Relaxed structures from a DFT study of an ordered monolayer of the phosphonic acid C18H39O3P (R-PO(OH)2 → RPO3H* + ½ H2, R = octadecyl) on bare Ta(110)

They can include metastable forms, forms that only their symmetry keeps from distorting, and reference structures, such as a clean host or a free molecule. Many lattices were held, and may come from another functional. Learned potentials proposed many of the starting structures, and made any amorphous part.

A slab (36 C, 76 H, 6 O, 2 P and 20 Ta atoms), relaxed in rev-vdW-DF2 with the first 10 atoms held:
140
Lattice="6.6556 5.3786 0 -3.8032 2.6893 0 0 0 54" pbc="T T F"
Ta -1.902 1.345 1
Ta 0.951 1.345 1
Ta 0 4.034 1
Ta 2.852 4.034 1
Ta 1.902 6.723 1
Ta 0 0 3.329
Ta -0.951 2.689 3.329
Ta 1.902 2.689 3.329
Ta 0.951 5.379 3.329
Ta 3.803 5.379 3.329
Ta 2.867 4.03 5.618
Ta 1.882 6.701 5.591
Ta -1.905 1.358 5.662
Ta 0.96 1.362 5.662
Ta 0.014 4.024 5.673
Ta 6.585 5.331 7.769
Ta 1.973 2.758 7.891
Ta -0.911 2.704 8.004
Ta 3.834 5.309 8.023
Ta 0.951 5.422 8.091
O -2.567 2.807 9.557
O 0.618 2.553 9.782
O 3.725 5.67 10.192
O 1.204 5.304 10.302
P 0.705 1.2 10.538
H 5.127 6.04 10.662
H 3.684 3.263 10.932
P 2.551 5.149 11.042
O -0.667 0.815 11.203
O 2.905 3.668 11.451
H -1.022 4.088 11.692
C -2.046 3.824 11.99
H -2.023 2.749 12.248
H 2.185 7.048 12.408
C 2.364 5.983 12.63
H 1.052 2.997 12.86
H 1.418 5.588 13.05
C 1.257 1.961 13.178
H 4.456 6.155 13.22
H 0.296 1.547 13.534
C 3.496 5.817 13.653
H 3.626 4.747 13.897
H -0.565 5.036 13.926
C 2.272 1.971 14.316
H -1.339 3.623 14.654
H 3.035 7.675 14.662
C 3.198 6.612 14.928
H 1.663 3.865 15.165
H 2.238 6.262 15.357
C 1.846 2.827 15.505
H -1.402 1.48 15.57
H 0.874 2.464 15.897
C 4.287 6.527 16
H 3.853 3.174 16.221
H 4.435 5.472 16.3
C 2.881 2.83 16.627
H -2.857 3.045 16.918
H -0.751 4.481 16.971
C -2.694 1.996 17.233
H 2.325 4.742 17.475
H 2.996 7.039 17.66
C 2.496 3.703 17.818
H -0.654 2.291 17.901
H 1.526 3.36 18.229
C -1.623 1.96 18.325
H 4.518 4.033 18.507
H 5.191 6.295 18.656
C 3.548 3.695 18.924
H -2.133 3.876 19.195
H -0.087 5.345 19.265
C -1.971 2.833 19.532
H 3.01 5.608 19.781
H -2.942 2.503 19.954
C 3.181 4.569 20.12
H 0.058 3.151 20.218
H 2.213 4.229 20.539
C -0.913 2.817 20.636
H 5.209 4.893 20.798
H -0.749 1.777 20.977
C 4.24 4.558 21.22
H 2.362 2.045 21.492
H 0.604 6.206 21.56
C -1.275 3.695 21.835
H 3.709 6.473 22.078
H -2.245 3.361 22.254
C 3.879 5.433 22.418
H 0.751 4.027 22.525
H 2.912 5.094 22.84
C -0.219 3.688 22.941
H 5.908 5.761 23.093
H -0.05 2.649 23.284
C 4.941 5.422 23.515
H 3.049 2.916 23.796
H 5.111 4.381 23.853
C -0.587 4.565 24.139
H -2.248 1.956 24.379
H -1.558 4.228 24.554
C 4.58 6.294 24.716
H 1.437 4.893 24.836
H 3.613 5.953 25.138
C 0.464 4.558 25.249
H -0.048 1.246 25.392
H 0.628 3.52 25.595
C -1.014 0.902 25.813
H 3.733 3.789 26.096
H 5.816 5.237 26.143
C 0.092 5.439 26.441
H -1.548 2.807 26.693
H 2.92 2.417 26.851
C -1.376 1.763 27.021
H 2.109 5.775 27.155
H 4.314 6.797 27.44
C 1.135 5.432 27.559
H 0.652 2.093 27.699
H 1.304 4.392 27.899
C -0.313 1.742 28.118
H -0.136 0.697 28.439
H 4.382 4.653 28.412
C 0.744 6.302 28.753
H -0.86 3.635 29.017
H 3.569 3.27 29.146
C -0.676 2.591 29.335
H 2.75 6.636 29.499
H -1.637 2.234 29.756
C 1.769 6.292 29.885
H 1.342 2.96 30.007
H 1.932 5.252 30.227
C 0.394 2.571 30.426
H 0.601 1.524 30.714
H 5.031 5.514 30.735
C 5.165 4.471 31.075
H 4.171 4.145 31.438
H -0.214 4.426 31.403
C 0.005 3.377 31.664
H 3.364 7.445 31.893
H -0.898 2.96 32.14
C 2.366 7.113 32.225
H 0.808 3.379 32.418
H 2.473 6.087 32.615
H 5.862 5.071 33.061

A slab (36 C, 76 H, 6 O, 2 P and 20 Ta atoms), relaxed in rev-vdW-DF2 with the first 10 atoms held:
140
Lattice="6.6556 5.3786 0 -3.8032 2.6893 0 0 0 54" pbc="T T F"
Ta -1.902 1.345 1
Ta 0.951 1.345 1
Ta 0 4.034 1
Ta 2.852 4.034 1
Ta 1.902 6.723 1
Ta 0 0 3.329
Ta -0.951 2.689 3.329
Ta 1.902 2.689 3.329
Ta 0.951 5.379 3.329
Ta 3.803 5.379 3.329
Ta 0.95 1.355 5.646
Ta 0.006 4.034 5.62
Ta 2.848 4.019 5.625
Ta 1.892 6.725 5.635
Ta -1.907 1.351 5.657
Ta -0.027 0.053 7.841
Ta -0.889 2.709 7.907
Ta 3.781 5.306 7.967
Ta 0.958 5.352 8.001
Ta 1.877 2.737 8.092
O -2.326 2.628 9.643
O 3.955 5.532 10.059
O 0.851 5.656 10.178
O 2.101 2.649 10.271
P 3.943 6.926 10.696
H 1.772 6.724 10.758
H 0.733 3.319 10.963
P -0.359 5.215 11.023
O 2.508 7.239 11.257
O -0.02 3.743 11.496
H -0.665 1.637 11.913
C -1.721 1.544 12.191
H 3.01 4.498 12.23
C 3.196 3.458 12.553
H 4.817 5.902 12.59
H -2.182 3.576 12.837
H 2.229 3.091 12.949
C -2.121 2.559 13.261
H 1.435 6.415 13.254
H -3.134 2.323 13.635
C 0.46 6.082 13.651
H -0.122 2.814 14.024
H 0.594 5.035 13.978
C -1.119 2.532 14.412
H 3.698 5.304 14.507
H -1.016 1.492 14.781
C 3.869 4.265 14.851
H 2.173 1.789 15.211
H 2.894 3.921 15.251
C -1.495 3.442 15.576
H 2.078 7.292 15.575
H -2.48 3.138 15.982
C 4.904 4.273 15.978
H 0.526 3.734 16.285
H 1.261 5.929 16.342
C -0.456 3.422 16.694
H 4.357 6.207 16.789
H -0.314 2.381 17.045
C 4.513 5.173 17.154
H 2.834 2.662 17.53
H 3.533 4.847 17.557
H -0.131 0.132 17.879
C -0.818 4.311 17.879
H -1.794 3.99 18.294
C 5.546 5.182 18.283
H 1.21 4.612 18.568
H 1.902 6.837 18.644
C 0.234 4.291 18.985
H -1.65 1.735 19.106
H 0.385 3.251 19.331
C 5.164 6.077 19.464
H 3.524 3.528 19.829
H 4.187 5.75 19.873
H 0.526 1.029 20.175
C -0.125 5.177 20.175
C -0.45 0.699 20.585
H -1.1 4.853 20.591
H 1.904 5.479 20.863
H 2.564 7.73 20.937
C 0.928 5.158 21.28
H -0.981 2.625 21.425
H 1.08 4.117 21.626
C -0.821 1.586 21.774
H 4.219 4.394 22.125
H 4.859 6.636 22.187
H 1.202 1.908 22.476
C 0.57 6.043 22.471
C 0.227 1.577 22.888
H 3.398 3.03 22.887
H 0.388 0.538 23.234
H 2.598 6.343 23.161
C 1.622 6.022 23.578
H -0.298 3.5 23.738
H 1.773 4.981 23.923
C -0.139 2.459 24.083
H 4.914 5.258 24.425
H -1.113 2.13 24.497
H 1.887 2.772 24.783
C 5.066 4.217 24.77
C 0.911 2.445 25.195
H 4.09 3.894 25.184
H 1.067 1.405 25.541
H 3.29 7.207 25.465
C 2.314 6.883 25.878
H 0.391 4.37 26.04
H 2.466 5.841 26.22
C 0.544 3.329 26.387
H 5.601 6.115 26.733
H -0.433 3.004 26.796
H 2.565 3.643 27.103
C 5.756 5.073 27.074
C 1.586 3.314 27.506
H 4.78 4.746 27.486
H -2.678 2.691 27.772
H 1.741 2.275 27.852
C 3.003 7.737 28.183
H 1.06 5.238 28.347
H 3.161 6.693 28.516
C 1.204 4.197 28.694
H -0.376 1.58 29.056
H 0.218 3.874 29.084
C -0.215 0.536 29.387
H 3.212 4.501 29.448
C 2.224 4.176 29.832
H 5.467 5.578 29.796
H -2.005 3.567 30.088
H 2.368 3.135 30.18
C -2.966 3.198 30.496
H 1.718 6.102 30.67
H -2.781 2.151 30.797
C 1.826 5.057 31.016
H 0.241 2.382 31.446
H 0.824 4.755 31.372
C 0.442 1.333 31.72
H 3.831 5.295 31.846
H -0.474 0.933 32.186
C 2.821 4.994 32.173
H 1.234 1.33 32.485
H 2.898 3.97 32.574
H 2.526 5.658 33.001

A slab (36 C, 76 H, 6 O, 2 P and 20 Ta atoms), relaxed in rev-vdW-DF2 with the first 10 atoms held:
140
Lattice="-6.6556 2.6893 0 -0.9508 -5.3786 0 0 0 54" pbc="T T F"
Ta -2.852 -4.034 1
Ta -6.656 -1.345 1
Ta -3.803 -1.345 1
Ta -0.951 -1.345 1
Ta -4.754 1.345 1
Ta -4.754 -2.689 3.329
Ta -1.902 -2.689 3.329
Ta -5.705 0 3.329
Ta -2.852 0 3.329
Ta 0 0 3.329
Ta -2.858 -4.038 5.643
Ta -6.669 -1.353 5.627
Ta -4.737 1.364 5.632
Ta -3.79 -1.351 5.669
Ta -0.973 -1.349 5.674
Ta -5.675 -0.025 7.711
Ta -0.025 0.008 8.002
Ta -2.864 0.051 8.024
Ta -4.74 -2.692 8.147
Ta -1.92 -2.749 8.089
O -0.187 -0.35 10.133
O -4.768 -2.625 10.228
O -1.684 -2.448 10.183
O -2.706 -0.089 10.18
P -1.516 -0.988 10.65
H -3.868 -0.28 11.035
H -7.084 -2.415 11.217
P -5.007 -2.068 11.622
O -4.594 -0.557 11.738
O -6.506 -2.11 12.039
C -1.481 -0.856 12.447
H -3.071 -3.128 12.461
H -1.186 0.188 12.646
H -6.213 0.86 12.714
H -3.591 1.297 12.702
C -4.114 -3.07 12.818
H -2.514 -0.949 12.812
H -0.928 -2.843 13.122
C -0.549 -1.809 13.19
C -4.184 -2.643 14.292
H -3.803 -1.612 14.414
H -5.238 -2.621 14.624
C -0.411 -1.386 14.649
H -6.656 2.332 14.685
H -2.344 -3.67 14.78
H -5.171 0.332 15.007
H -1.412 -1.328 15.121
H -2.849 0.763 15.097
C -3.374 -3.596 15.178
H -6.575 -0.659 15.412
C -6.178 0.375 15.466
C -3.307 -3.19 16.652
H -2.907 -2.159 16.73
C -6.063 0.803 16.925
H -1.427 -4.188 17.041
H -5.66 1.834 16.974
H -4.328 -3.15 17.077
H -4.178 -0.18 17.313
H -0.419 -1.832 17.372
H -1.896 0.221 17.435
C -2.437 -4.129 17.491
H -5.596 -1.155 17.71
C -5.189 -0.125 17.761
C -2.312 -3.714 18.957
H -1.9 -2.686 19.013
C -5.075 0.302 19.221
H -7.081 -2.021 19.326
H -4.667 1.331 19.272
H -3.319 -3.658 19.413
H -3.193 -0.692 19.599
H -0.893 -0.302 19.732
H -6.086 0.359 19.668
C -1.432 -4.653 19.784
H -4.615 -1.66 19.997
C -4.202 -0.633 20.051
C -1.3 -4.238 21.25
H -0.885 -3.212 21.305
C -4.081 -0.214 21.513
H -6.073 -2.55 21.624
H -3.668 0.813 21.568
H -2.307 -4.177 21.707
H -2.2 -1.215 21.887
H -5.089 -0.155 21.965
H -6.545 1.861 22.021
C -7.082 -2.491 22.076
H -3.624 -2.182 22.281
C -3.209 -1.156 22.339
C -6.957 -2.077 23.543
H -6.542 -1.051 23.6
C -3.088 -0.741 23.803
H -5.079 -3.081 23.928
H -2.672 0.285 23.86
H -1.311 -4.705 23.993
H -1.211 -1.748 24.182
H -4.098 -0.679 24.252
H -5.554 1.333 24.32
C -6.09 -3.019 24.375
H -2.64 -2.71 24.574
C -2.221 -1.686 24.632
C -5.973 -2.601 25.84
H -5.553 -1.577 25.897
C -2.103 -1.268 26.096
H -4.102 -3.615 26.236
H -1.683 -0.244 26.151
H -6.984 -2.535 26.285
H -3.115 -1.199 26.54
H -6.889 0.406 26.495
H -4.584 0.81 26.631
C -5.113 -3.544 26.68
H -1.67 -3.235 26.885
C -1.247 -2.212 26.937
C -4.999 -3.115 28.142
H -4.572 -2.093 28.19
C -1.137 -1.782 28.399
H -0.707 -0.762 28.447
H -3.137 -4.137 28.556
H -6.012 -3.037 28.581
H -2.153 -1.697 28.832
H -5.937 -0.123 28.83
H -3.628 0.301 28.948
C -4.15 -4.057 28.994
H -0.732 -3.744 29.216
C -6.954 -0.036 29.261
C -4.042 -3.62 30.454
H -3.608 -2.602 30.501
C -6.853 0.411 30.72
H -6.407 1.423 30.756
H -2.187 -4.641 30.885
H -5.056 -3.534 30.888
H -1.215 -2.171 31.138
H -5.014 -0.661 31.202
H -2.68 -0.204 31.257
C -2.252 0.815 31.314
H -6.498 -1.543 31.624
C -6.037 -0.541 31.593
H -5.962 -0.178 32.63
C -3.118 -4.126 32.775
H -2.675 -3.12 32.864
H -4.12 -4.087 33.233
H -1.552 0.562 33.372

A slab (36 C, 76 H, 6 O, 2 P and 28 Ta atoms), relaxed in rev-vdW-DF2 with the first 14 atoms held:
148
Lattice="8.5572 8.0679 0 -3.8032 2.6893 0 0 0 54" pbc="T T F"
Ta -1.902 1.345 1
Ta 0.951 1.345 1
Ta 0 4.034 1
Ta 2.852 4.034 1
Ta 1.902 6.723 1
Ta 4.754 6.723 1
Ta 3.803 9.412 1
Ta 0 0 3.329
Ta -0.951 2.689 3.329
Ta 1.902 2.689 3.329
Ta 0.951 5.379 3.329
Ta 3.803 5.379 3.329
Ta 2.852 8.068 3.329
Ta 5.705 8.068 3.329
Ta -0.02 4.015 5.633
Ta 2.855 4.042 5.625
Ta 4.749 6.71 5.643
Ta 0.935 1.337 5.658
Ta -1.888 1.366 5.663
Ta 1.914 6.736 5.65
Ta 3.803 9.413 5.668
Ta 5.737 8.048 7.746
Ta 1.882 2.699 7.798
Ta 0.935 5.378 7.777
Ta -0.022 0.029 8.129
Ta 3.805 5.338 8.096
Ta 2.868 8.069 8.095
Ta -0.937 2.74 8.155
O 3.704 5.452 10.158
O 4.866 10.648 10.209
O -1.126 2.842 10.313
O 3.098 7.976 10.263
H 0.349 2.295 11.045
P -2.479 3.022 11.049
H 5.827 6.459 11.046
P 3.659 6.734 11
O 1.122 1.842 11.507
O 5.138 7.009 11.535
H 1.578 6.398 11.953
H 6.401 9.091 12.218
H 3.036 4.284 12.352
C 2.591 6.408 12.4
C -2.422 2.041 12.552
H 3.987 9.86 12.624
C 2.865 5.073 13.106
H 2.624 7.261 13.099
H -1.59 2.415 13.177
H 0.789 4.559 13.346
C 4.811 10.075 13.329
H 3.787 5.15 13.712
H -0.151 0.312 13.765
H 2.15 2.557 14.05
C 1.685 4.668 13.989
H 5.074 8.035 13.955
C 4.824 9.005 14.423
H 6.469 6.103 14.46
H 1.454 5.483 14.702
C 1.908 3.37 14.76
H -0.177 2.834 14.916
H 5.64 9.216 15.142
C 3.502 8.869 15.183
H 2.79 3.479 15.424
H 3.755 6.749 15.517
C 0.688 2.984 15.593
H -2.653 3.565 15.807
H 7.105 7.097 15.767
H 1.352 7.292 16.075
C 3.49 7.649 16.107
H 0.408 3.833 16.247
C 0.878 1.736 16.45
H -1.219 1.238 16.57
C 2.162 7.397 16.824
H 4.295 7.756 16.86
H 1.738 1.885 17.133
H 2.498 5.276 17.094
C -0.368 1.396 17.263
H 5.696 5.589 17.435
H 4.844 10.055 17.552
H 0.087 5.704 17.689
C 2.206 6.151 17.709
H -0.651 2.269 17.883
C -0.22 0.17 18.16
H 6.232 7.755 18.182
C 0.896 5.842 18.434
H 3.014 6.27 18.459
H 1.291 3.731 18.712
H -3.202 3.027 18.884
C 7.051 7.907 18.914
H 0.595 6.715 19.045
H 3.665 8.492 19.207
H -1.121 4.11 19.329
C 0.987 4.602 19.324
H 6.747 8.781 19.522
H 5.046 6.211 19.799
C 3.354 9.366 19.811
C -0.309 4.274 20.066
H 1.801 4.746 20.063
H 0.123 2.174 20.371
C 5.855 6.357 20.542
H 4.163 9.521 20.553
H -0.623 5.15 20.667
H 2.45 6.938 20.836
H -2.295 2.542 20.996
C -0.191 3.049 20.973
H 5.549 7.232 21.148
H 3.832 4.657 21.425
C 2.142 7.814 21.44
C -1.479 2.712 21.725
H 0.625 3.216 21.705
H 7.526 8.683 22.024
C 4.64 4.809 22.169
H 2.949 7.963 22.184
H -1.793 3.586 22.328
H 1.244 5.394 22.475
C -1.346 1.487 22.63
H 5.108 9.045 22.669
H 4.333 5.687 22.77
H 2.632 3.076 23.059
C 0.931 6.271 23.074
H -0.526 1.658 23.355
C 5.931 9.21 23.391
H 6.354 7.105 23.663
C 3.431 3.263 23.805
H 1.739 6.429 23.816
H 5.621 10.077 24.005
H 0.082 3.869 24.177
C 6.072 7.977 24.285
H 3.104 4.152 24.378
H 3.956 7.527 24.372
H 1.445 1.533 24.689
C -0.266 4.753 24.745
H 6.913 8.128 24.989
C 4.805 7.65 25.075
H 5.204 5.538 25.284
C -1.58 4.415 25.452
H 0.516 4.951 25.504
H 4.54 8.511 25.718
H -1.131 2.315 25.841
C 4.932 6.391 25.933
H 1.877 2.61 26.019
H 2.804 5.917 26.03
C -1.469 3.212 26.387
H 5.777 6.515 26.636
C 3.66 6.059 26.712
H -2.435 2.973 26.86
H -0.74 3.402 27.192
H 3.774 5.136 27.302
H 3.394 6.872 27.407
